Relaxed structures from a DFT study of Mo(cyclo[C(CH2)CHCHCHCHCH])(PhMe) adsorbed on Mo(110) precovered with 9.1 O per nm²

They can include metastable forms and reference structures, such as a clean host or a free molecule. Learned potentials proposed many of the starting structures, and made any amorphous part.

A slab (C14H15Mo101O16), relaxed in rev-vdW-DF2 with the first 50 atoms held:
146
Lattice="13.6343 0 0 -4.5448 12.8545 0 0 0 25" pbc="T T F"
Mo 0 0 6
Mo 2.727 0 6
Mo 5.454 0 6
Mo 8.181 0 6
Mo 10.907 0 6
Mo -0.909 2.571 6
Mo 1.818 2.571 6
Mo 4.545 2.571 6
Mo 7.272 2.571 6
Mo 9.998 2.571 6
Mo -1.818 5.142 6
Mo 0.909 5.142 6
Mo 3.636 5.142 6
Mo 6.363 5.142 6
Mo 9.089 5.142 6
Mo -2.727 7.713 6
Mo 0 7.713 6
Mo 2.727 7.713 6
Mo 5.454 7.713 6
Mo 8.181 7.713 6
Mo -3.636 10.284 6
Mo -0.909 10.284 6
Mo 1.818 10.284 6
Mo 4.545 10.284 6
Mo 7.272 10.284 6
Mo 0.909 1.286 8.226
Mo 3.636 1.286 8.226
Mo 6.363 1.286 8.226
Mo 9.089 1.286 8.226
Mo 11.816 1.286 8.226
Mo 0 3.856 8.226
Mo 2.727 3.856 8.226
Mo 5.454 3.856 8.226
Mo 8.181 3.856 8.226
Mo 10.907 3.856 8.226
Mo -0.909 6.427 8.226
Mo 1.818 6.427 8.226
Mo 4.545 6.427 8.226
Mo 7.272 6.427 8.226
Mo 9.999 6.427 8.226
Mo -1.818 8.998 8.226
Mo 0.909 8.998 8.226
Mo 3.636 8.998 8.226
Mo 6.363 8.998 8.226
Mo 9.089 8.998 8.226
Mo -2.727 11.569 8.226
Mo 0 11.569 8.226
Mo 2.727 11.569 8.226
Mo 5.454 11.569 8.226
Mo 8.181 11.569 8.226
Mo 0.008 0.02 10.432
Mo 8.161 0.007 10.44
Mo 1.81 2.564 10.435
Mo 7.269 2.584 10.448
Mo 11.802 5.163 10.42
Mo -2.721 7.731 10.434
Mo 7.269 10.352 10.446
Mo 0.904 12.794 10.424
Mo 10.886 0.066 10.473
Mo 4.546 2.513 10.457
Mo -0.902 2.594 10.464
Mo 9.978 2.632 10.452
Mo 0.926 5.129 10.466
Mo 3.645 5.094 10.455
Mo 6.345 5.155 10.457
Mo 9.076 5.201 10.467
Mo 0 7.71 10.452
Mo 2.752 7.68 10.527
Mo 5.447 7.726 10.468
Mo 8.184 7.77 10.467
Mo -0.911 10.223 10.485
Mo 1.792 10.223 10.457
Mo -3.624 10.288 10.462
Mo 4.525 10.296 10.53
Mo -1.829 12.824 10.454
Mo -0.947 6.387 12.505
Mo 6.446 0.982 12.613
Mo 3.694 1.227 12.626
Mo -0.101 3.79 12.624
Mo 2.607 11.287 12.622
Mo -2.675 11.548 12.642
Mo 0.899 1.278 12.687
Mo 11.702 1.314 12.65
Mo 8.978 1.588 12.654
Mo 5.499 3.554 12.652
Mo 2.715 3.774 12.699
Mo 10.868 3.869 12.732
Mo 8.058 4.177 12.664
Mo 4.578 6.127 12.687
Mo 1.838 6.43 12.667
Mo 9.967 6.451 12.704
Mo 7.182 6.739 12.666
Mo 9.098 9.015 12.697
Mo 6.402 9.354 12.682
Mo 8.189 11.632 12.692
Mo 5.306 11.852 12.72
Mo -1.875 8.96 12.755
Mo -0.065 11.521 12.765
Mo 3.867 8.732 12.895
Mo 0.849 8.936 12.863
O 7.296 2.549 13.691
O 6.321 5.146 13.693
O 5.417 7.707 13.709
O 3.608 12.781 13.672
O 4.997 0.298 13.869
O 10.43 2.239 13.923
O 4.035 2.788 13.881
O 1.247 2.907 13.875
O 9.51 4.845 13.915
O 3.105 5.404 13.902
O 8.667 7.422 13.917
O 2.459 9.732 13.884
O 7.872 10.012 13.933
O 5.054 10.201 13.87
O -3.996 12.54 13.855
O 6.837 12.585 13.874
C -1.81 6.853 14.578
C -1.32 4.333 14.676
C -0.884 5.733 14.701
C 0.514 6.013 14.675
C 1.063 7.362 14.694
H 10.8 6.603 14.903
Mo -1.208 10.321 14.855
H 1.171 5.195 14.98
H -0.6 3.629 15.116
H 11.331 4.155 15.127
H 2.043 7.446 15.18
C -1.326 8.119 15.222
C 0.107 8.415 15.182
H 2.534 0.551 15.258
C -1.773 12.495 15.811
H 4.878 0.125 15.946
H -3.835 11.798 15.882
H 0.559 8.856 16.073
H -1.812 8.191 16.201
C -2.808 11.606 16.185
C -0.437 12.262 16.219
H 2.026 11.189 16.649
C -2.476 10.463 16.925
C -0.101 11.135 16.994
H -3.253 9.741 17.18
C -1.138 10.24 17.335
C 1.314 10.923 17.444
H 1.498 9.882 17.748
H -0.896 9.335 17.897
H 1.529 11.561 18.316

A slab (C14H15Mo101O16), relaxed in rev-vdW-DF2 with the first 50 atoms held:
146
Lattice="13.6343 0 0 -4.5448 12.8545 0 0 0 25" pbc="T T F"
Mo 0 0 6
Mo 2.727 0 6
Mo 5.454 0 6
Mo 8.181 0 6
Mo 10.907 0 6
Mo -0.909 2.571 6
Mo 1.818 2.571 6
Mo 4.545 2.571 6
Mo 7.272 2.571 6
Mo 9.998 2.571 6
Mo -1.818 5.142 6
Mo 0.909 5.142 6
Mo 3.636 5.142 6
Mo 6.363 5.142 6
Mo 9.089 5.142 6
Mo -2.727 7.713 6
Mo 0 7.713 6
Mo 2.727 7.713 6
Mo 5.454 7.713 6
Mo 8.181 7.713 6
Mo -3.636 10.284 6
Mo -0.909 10.284 6
Mo 1.818 10.284 6
Mo 4.545 10.284 6
Mo 7.272 10.284 6
Mo 0.909 1.286 8.226
Mo 3.636 1.286 8.226
Mo 6.363 1.286 8.226
Mo 9.089 1.286 8.226
Mo 11.816 1.286 8.226
Mo 0 3.856 8.226
Mo 2.727 3.856 8.226
Mo 5.454 3.856 8.226
Mo 8.181 3.856 8.226
Mo 10.907 3.856 8.226
Mo -0.909 6.427 8.226
Mo 1.818 6.427 8.226
Mo 4.545 6.427 8.226
Mo 7.272 6.427 8.226
Mo 9.999 6.427 8.226
Mo -1.818 8.998 8.226
Mo 0.909 8.998 8.226
Mo 3.636 8.998 8.226
Mo 6.363 8.998 8.226
Mo 9.089 8.998 8.226
Mo -2.727 11.569 8.226
Mo 0 11.569 8.226
Mo 2.727 11.569 8.226
Mo 5.454 11.569 8.226
Mo 8.181 11.569 8.226
Mo -0.867 2.519 10.441
Mo 1.841 2.562 10.444
Mo 4.551 2.577 10.413
Mo 0.949 5.13 10.406
Mo 3.643 5.146 10.445
Mo 2.743 7.725 10.419
Mo -4.511 12.802 10.445
Mo 0.906 12.848 10.425
Mo 6.372 12.83 10.447
Mo 8.172 0.001 10.476
Mo 10.032 2.546 10.484
Mo 7.274 2.565 10.481
Mo -1.767 5.105 10.483
Mo 6.374 5.134 10.467
Mo 9.116 5.107 10.473
Mo -2.702 7.684 10.454
Mo 0.029 7.707 10.452
Mo 5.459 7.715 10.469
Mo 8.202 7.686 10.465
Mo -3.597 10.248 10.484
Mo -0.904 10.303 10.499
Mo 1.807 10.297 10.466
Mo 4.54 10.288 10.461
Mo 7.285 10.262 10.473
Mo -1.799 12.83 10.459
Mo 3.706 1.293 12.504
Mo 0.15 3.715 12.635
Mo 2.86 3.912 12.607
Mo -0.796 6.262 12.633
Mo 1.927 6.445 12.643
Mo 4.628 6.496 12.634
Mo 0.884 9.011 12.636
Mo 8.229 11.431 12.643
Mo 0.977 1.103 12.676
Mo 11.945 1.112 12.683
Mo 9.204 1.259 12.718
Mo 6.394 1.379 12.658
Mo 11.072 3.694 12.74
Mo 8.302 3.825 12.722
Mo 5.473 3.947 12.695
Mo 10.11 6.29 12.69
Mo 7.376 6.398 12.723
Mo -1.736 8.841 12.727
Mo 6.418 8.948 12.713
Mo 9.173 8.872 12.709
Mo 3.625 9.072 12.708
Mo 5.513 11.529 12.707
Mo 2.76 11.679 12.674
Mo 0.063 11.571 12.78
Mo -2.652 11.434 12.878
O 0.658 5.305 13.819
O 2.217 8.05 13.834
O 10.543 0.312 13.899
O 7.681 0.443 13.879
O 12.545 2.682 13.871
O 9.622 2.889 13.919
O 6.801 3 13.869
O 11.482 5.385 13.871
O 8.685 5.455 13.915
O 5.888 5.57 13.886
O 10.478 7.912 13.892
O 7.737 8.026 13.913
O 4.942 8.088 13.869
O 9.469 10.528 13.922
O 6.825 10.608 13.879
O 4.013 10.708 13.891
C 3.793 3.307 14.63
C 1.588 0.139 14.72
C 4.414 0.828 14.675
C 2.027 1.521 14.73
C 3.422 1.88 14.719
Mo -0.615 10.113 14.818
H 5.422 1.136 14.988
H 1.324 2.274 15.108
H 4.766 3.548 15.081
H 3.034 3.988 15.071
H 0.52 7.076 15.198
C -1.946 11.98 15.19
C -0.531 12.353 15.229
H -3.941 12.813 15.166
H -1.914 7.193 15.622
C 0.119 7.936 15.728
C -1.268 7.988 15.992
H 2.065 8.873 16.012
H -2.385 11.515 16.074
H 9.761 8.682 16.178
C 0.999 8.928 16.223
H -0.009 12.216 16.182
C -1.827 9.05 16.733
C 10.337 9.099 17.016
C 0.46 9.965 16.999
C -0.929 10.027 17.244
H 9.989 10.125 17.206
H 1.118 10.743 17.391
H -1.326 10.86 17.828
H 10.11 8.503 17.916

A slab (C14H15Mo101O16), relaxed in rev-vdW-DF2 with the first 50 atoms held:
146
Lattice="13.6343 0 0 -4.5448 12.8545 0 0 0 25" pbc="T T F"
Mo 0 0 6
Mo 2.727 0 6
Mo 5.454 0 6
Mo 8.181 0 6
Mo 10.907 0 6
Mo -0.909 2.571 6
Mo 1.818 2.571 6
Mo 4.545 2.571 6
Mo 7.272 2.571 6
Mo 9.998 2.571 6
Mo -1.818 5.142 6
Mo 0.909 5.142 6
Mo 3.636 5.142 6
Mo 6.363 5.142 6
Mo 9.089 5.142 6
Mo -2.727 7.713 6
Mo 0 7.713 6
Mo 2.727 7.713 6
Mo 5.454 7.713 6
Mo 8.181 7.713 6
Mo -3.636 10.284 6
Mo -0.909 10.284 6
Mo 1.818 10.284 6
Mo 4.545 10.284 6
Mo 7.272 10.284 6
Mo 0.909 1.286 8.226
Mo 3.636 1.286 8.226
Mo 6.363 1.286 8.226
Mo 9.089 1.286 8.226
Mo 11.816 1.286 8.226
Mo 0 3.856 8.226
Mo 2.727 3.856 8.226
Mo 5.454 3.856 8.226
Mo 8.181 3.856 8.226
Mo 10.907 3.856 8.226
Mo -0.909 6.427 8.226
Mo 1.818 6.427 8.226
Mo 4.545 6.427 8.226
Mo 7.272 6.427 8.226
Mo 9.999 6.427 8.226
Mo -1.818 8.998 8.226
Mo 0.909 8.998 8.226
Mo 3.636 8.998 8.226
Mo 6.363 8.998 8.226
Mo 9.089 8.998 8.226
Mo -2.727 11.569 8.226
Mo 0 11.569 8.226
Mo 2.727 11.569 8.226
Mo 5.454 11.569 8.226
Mo 8.181 11.569 8.226
Mo 2.728 0.009 10.447
Mo 4.563 2.542 10.423
Mo 6.378 5.065 10.449
Mo 9.096 5.134 10.45
Mo 0.912 5.153 10.439
Mo 2.716 7.695 10.438
Mo 8.171 7.712 10.438
Mo 0.913 12.829 10.434
Mo -0.003 0.061 10.472
Mo 7.289 2.498 10.468
Mo -0.921 2.633 10.462
Mo 1.809 2.592 10.466
Mo 10.015 2.558 10.461
Mo 3.625 5.113 10.465
Mo -1.821 5.213 10.463
Mo 5.457 7.638 10.461
Mo 0.004 7.744 10.47
Mo -2.741 7.801 10.452
Mo 4.549 10.219 10.459
Mo -0.921 10.329 10.502
Mo 1.806 10.266 10.479
Mo 7.275 10.284 10.461
Mo -3.634 10.362 10.474
Mo 3.64 12.78 10.476
Mo 6.366 12.851 10.46
Mo 3.675 1.316 12.513
Mo 2.826 3.91 12.625
Mo 9.886 6.75 12.617
Mo 9.011 9.329 12.648
Mo 9.214 0.932 12.671
Mo 6.407 1.234 12.716
Mo 0.897 1.277 12.683
Mo 11.786 1.603 12.688
Mo 8.309 3.506 12.667
Mo 5.498 3.812 12.734
Mo 0.002 3.945 12.707
Mo 10.851 4.176 12.664
Mo 7.382 6.067 12.653
Mo 1.824 6.429 12.688
Mo 4.649 6.359 12.666
Mo -0.986 6.517 12.654
Mo 6.457 8.657 12.67
Mo 3.66 8.919 12.697
Mo 0.839 9.006 12.698
Mo 5.536 11.18 12.694
Mo 2.768 11.526 12.725
Mo 0.052 11.597 12.702
Mo 8.047 11.9 12.651
Mo -1.868 9.072 12.805
Mo -2.651 11.648 12.905
O 10.045 2.558 13.692
O 9.086 5.136 13.688
O 8.19 7.704 13.672
O 7.256 10.292 13.69
O 6.418 12.826 13.689
O 2.224 8.018 13.838
O 7.718 0.27 13.932
O -0.382 2.308 13.911
O 6.857 2.843 13.92
O 1.476 4.808 13.873
O -1.305 4.941 13.892
O 5.926 5.439 13.93
O -2.309 7.408 13.895
O 4.971 7.929 13.9
O 4.05 10.539 13.931
O -3.342 9.992 13.999
C 4.539 0.871 14.597
C 2.195 1.682 14.693
C 3.596 1.975 14.708
C 4.022 3.377 14.672
C 1.655 0.331 14.766
H 5.558 1.145 14.921
Mo -0.324 10.268 14.872
H 1.539 2.5 15.004
H 5.009 3.558 15.114
H 3.307 4.085 15.114
C -1.894 12.127 15.119
H 0.707 0.242 15.307
H 0.523 7.205 15.288
C -0.467 12.459 15.251
C 0.27 8.124 15.814
H -1.844 7.63 15.897
H 2.319 8.851 15.899
H -2.337 11.5 15.895
C -1.083 8.35 16.192
C 1.286 9.028 16.192
H -0.076 12.472 16.276
H 10.092 9.463 16.631
C 0.929 10.194 16.891
C -1.427 9.444 17.009
H 1.688 10.938 17.133
C -0.415 10.374 17.322
C -2.844 9.617 17.469
H -3.018 10.61 17.906
H -0.679 11.268 17.89
H -3.081 8.865 18.238

A slab (C14H15Mo101O16), relaxed in rev-vdW-DF2 with the first 50 atoms held:
146
Lattice="13.6343 0 0 -4.5448 12.8545 0 0 0 25" pbc="T T F"
Mo 0 0 6
Mo 2.727 0 6
Mo 5.454 0 6
Mo 8.181 0 6
Mo 10.907 0 6
Mo -0.909 2.571 6
Mo 1.818 2.571 6
Mo 4.545 2.571 6
Mo 7.272 2.571 6
Mo 9.998 2.571 6
Mo -1.818 5.142 6
Mo 0.909 5.142 6
Mo 3.636 5.142 6
Mo 6.363 5.142 6
Mo 9.089 5.142 6
Mo -2.727 7.713 6
Mo 0 7.713 6
Mo 2.727 7.713 6
Mo 5.454 7.713 6
Mo 8.181 7.713 6
Mo -3.636 10.284 6
Mo -0.909 10.284 6
Mo 1.818 10.284 6
Mo 4.545 10.284 6
Mo 7.272 10.284 6
Mo 0.909 1.286 8.226
Mo 3.636 1.286 8.226
Mo 6.363 1.286 8.226
Mo 9.089 1.286 8.226
Mo 11.816 1.286 8.226
Mo 0 3.856 8.226
Mo 2.727 3.856 8.226
Mo 5.454 3.856 8.226
Mo 8.181 3.856 8.226
Mo 10.907 3.856 8.226
Mo -0.909 6.427 8.226
Mo 1.818 6.427 8.226
Mo 4.545 6.427 8.226
Mo 7.272 6.427 8.226
Mo 9.999 6.427 8.226
Mo -1.818 8.998 8.226
Mo 0.909 8.998 8.226
Mo 3.636 8.998 8.226
Mo 6.363 8.998 8.226
Mo 9.089 8.998 8.226
Mo -2.727 11.569 8.226
Mo 0 11.569 8.226
Mo 2.727 11.569 8.226
Mo 5.454 11.569 8.226
Mo 8.181 11.569 8.226
Mo 5.431 0.013 10.431
Mo 10.879 0.023 10.441
Mo 1.793 2.589 10.432
Mo 4.531 2.582 10.415
Mo 6.353 5.144 10.44
Mo 0.89 5.154 10.435
Mo 8.181 7.708 10.443
Mo -1.815 12.837 10.443
Mo 8.153 0.024 10.473
Mo 7.252 2.587 10.476
Mo 9.998 2.573 10.473
Mo 12.721 2.574 10.459
Mo 9.072 5.132 10.458
Mo 11.8 5.143 10.468
Mo 3.599 5.164 10.454
Mo -0.038 7.741 10.457
Mo 2.677 7.744 10.464
Mo 5.44 7.722 10.47
Mo 10.876 7.724 10.46
Mo -3.622 10.277 10.48
Mo -0.939 10.316 10.511
Mo 1.771 10.321 10.487
Mo 4.512 10.316 10.471
Mo 7.271 10.292 10.453
Mo 9.083 12.842 10.463
Mo 3.619 1.365 12.497
Mo 0.93 1.209 12.646
Mo 2.8 3.958 12.615
Mo 5.362 4.005 12.645
Mo -0.982 6.411 12.601
Mo 6.272 9.015 12.639
Mo 8.127 11.56 12.563
Mo 9.027 1.344 12.713
Mo 11.818 1.279 12.719
Mo 6.296 1.386 12.657
Mo 0.01 3.856 12.682
Mo 8.103 3.92 12.723
Mo 10.84 3.857 12.708
Mo 9.866 6.421 12.674
Mo 1.716 6.491 12.699
Mo 7.194 6.46 12.701
Mo 4.455 6.553 12.651
Mo 8.972 9.017 12.74
Mo 3.541 9.101 12.682
Mo 0.796 9.154 12.736
Mo 5.422 11.596 12.716
Mo 2.636 11.722 12.7
Mo -1.834 8.964 12.776
Mo -2.758 11.56 12.847
Mo -0.072 11.697 12.819
O -0.368 2.173 13.845
O -1.317 4.801 13.833
O -2.312 7.291 13.818
O 10.477 2.207 13.891
O 7.638 2.253 13.892
O 1.452 4.823 13.859
O 9.533 4.795 13.913
O 6.735 4.858 13.903
O 3.119 7.414 13.874
O 5.855 7.408 13.857
O 8.577 7.427 13.904
O 5.029 9.947 13.871
O 2.261 10.06 13.862
O 9.344 10.618 13.908
O 6.905 12.449 13.876
O 4.065 12.547 13.887
C 4.519 0.872 14.545
C 4.022 3.392 14.648
C 1.658 0.323 14.73
C 2.189 1.682 14.674
C 3.586 1.981 14.688
H 5.557 1.133 14.841
Mo -0.798 10.203 14.853
H 1.525 2.5 14.964
H 5.07 3.517 14.981
H 0.674 0.239 15.206
H 3.391 4.075 15.234
H -0.464 6.986 15.22
C -0.473 12.424 15.166
C -1.915 12.165 15.25
H 1.645 8.27 15.617
C -0.503 7.931 15.758
H -2.655 7.819 16.027
C 0.692 8.638 16.003
H 0.122 12.269 16.071
C -1.755 8.394 16.238
H -2.309 11.814 16.206
C 0.632 9.835 16.736
H 9.71 9.92 16.902
H 1.537 10.422 16.901
C -1.811 9.54 17.06
C -0.611 10.249 17.29
C -3.119 9.976 17.65
H -0.652 11.173 17.872
H -3.072 10.999 18.05
H 10.244 9.309 18.483

A slab (C14H15Mo101O16), relaxed in rev-vdW-DF2 with the first 50 atoms held:
146
Lattice="13.6343 0 0 -4.5448 12.8545 0 0 0 25" pbc="T T F"
Mo 0 0 6
Mo 2.727 0 6
Mo 5.454 0 6
Mo 8.181 0 6
Mo 10.907 0 6
Mo -0.909 2.571 6
Mo 1.818 2.571 6
Mo 4.545 2.571 6
Mo 7.272 2.571 6
Mo 9.998 2.571 6
Mo -1.818 5.142 6
Mo 0.909 5.142 6
Mo 3.636 5.142 6
Mo 6.363 5.142 6
Mo 9.089 5.142 6
Mo -2.727 7.713 6
Mo 0 7.713 6
Mo 2.727 7.713 6
Mo 5.454 7.713 6
Mo 8.181 7.713 6
Mo -3.636 10.284 6
Mo -0.909 10.284 6
Mo 1.818 10.284 6
Mo 4.545 10.284 6
Mo 7.272 10.284 6
Mo 0.909 1.286 8.226
Mo 3.636 1.286 8.226
Mo 6.363 1.286 8.226
Mo 9.089 1.286 8.226
Mo 11.816 1.286 8.226
Mo 0 3.856 8.226
Mo 2.727 3.856 8.226
Mo 5.454 3.856 8.226
Mo 8.181 3.856 8.226
Mo 10.907 3.856 8.226
Mo -0.909 6.427 8.226
Mo 1.818 6.427 8.226
Mo 4.545 6.427 8.226
Mo 7.272 6.427 8.226
Mo 9.999 6.427 8.226
Mo -1.818 8.998 8.226
Mo 0.909 8.998 8.226
Mo 3.636 8.998 8.226
Mo 6.363 8.998 8.226
Mo 9.089 8.998 8.226
Mo -2.727 11.569 8.226
Mo 0 11.569 8.226
Mo 2.727 11.569 8.226
Mo 5.454 11.569 8.226
Mo 8.181 11.569 8.226
Mo 0.004 0.023 10.45
Mo 2.729 0.009 10.401
Mo 10.921 0.047 10.401
Mo 4.519 2.557 10.441
Mo 6.341 5.148 10.446
Mo -0.023 7.724 10.436
Mo -0.897 10.284 10.425
Mo 9.982 10.291 10.449
Mo 0.936 12.84 10.424
Mo -0.914 2.605 10.454
Mo 1.801 2.583 10.45
Mo 7.263 2.568 10.461
Mo 9.99 2.603 10.46
Mo 0.88 5.155 10.466
Mo 3.591 5.152 10.466
Mo 9.035 5.179 10.491
Mo 11.775 5.179 10.482
Mo 2.67 7.716 10.454
Mo 5.412 7.745 10.486
Mo 8.113 7.745 10.488
Mo 10.847 7.741 10.471
Mo 1.817 10.285 10.479
Mo 4.526 10.297 10.464
Mo 7.252 10.302 10.471
Mo 3.651 12.841 10.46
Mo 3.657 1.329 12.618
Mo 6.378 1.355 12.617
Mo -1.085 6.44 12.645
Mo 4.387 6.391 12.608
Mo -1.95 8.973 12.593
Mo -2.694 11.597 12.593
Mo -0.055 11.651 12.621
Mo 5.58 11.748 12.627
Mo 8.238 11.712 12.611
Mo 0.943 1.33 12.706
Mo 9.077 1.394 12.689
Mo 11.822 1.429 12.677
Mo -0.095 3.902 12.713
Mo 2.612 3.892 12.704
Mo 5.35 3.871 12.653
Mo 8.076 3.919 12.705
Mo 10.792 3.933 12.729
Mo 1.582 6.462 12.747
Mo 3.405 8.902 12.726
Mo 7.054 6.5 12.832
Mo 9.742 6.512 12.773
Mo 0.72 9.018 12.782
Mo 6.2 9.071 12.769
Mo 8.859 9.085 12.833
Mo 2.618 11.575 12.837
O 5.049 2.182 13.84
O -3.126 10.039 13.778
O 2.38 2.204 13.879
O 7.739 2.243 13.881
O -0.391 2.264 13.903
O 10.488 2.297 13.9
O 6.693 4.714 13.877
O 1.32 4.811 13.924
O 4.061 4.803 13.858
O -1.425 4.851 13.893
O 9.473 4.862 13.929
O 3.163 7.261 13.882
O -2.386 7.373 13.859
O -3.936 12.515 13.853
O 6.991 12.605 13.852
O 4.2 12.547 13.969
Mo 4.521 10.548 14.411
C 0.455 7.588 14.75
C 7.551 9.637 14.826
C -0.433 9.948 14.804
C -0.235 11.391 14.826
C 1.132 11.906 14.81
C 6.154 7.556 14.865
H -0.532 7.212 15.037
C 0.644 9.025 14.965
C 6.184 9.043 15.021
C 1.979 9.546 14.957
H -1.433 9.582 15.042
C 2.237 10.982 15.045
C 7.342 6.806 15.137
H 7.616 10.699 15.09
H 5.804 0.073 15.181
H 1.254 6.971 15.176
H 5.21 7.083 15.152
C 8.606 7.44 15.194
C 8.701 8.842 15.15
H -1.001 12.011 15.303
H 2.716 8.86 15.383
H 7.258 5.786 15.501
H 9.47 6.855 15.515
H 9.603 9.331 15.505
H 2.92 11.352 15.843
C 5.545 9.484 16.362
H 5.315 10.587 16.445
H 4.661 8.891 16.643
H 6.302 9.347 17.154
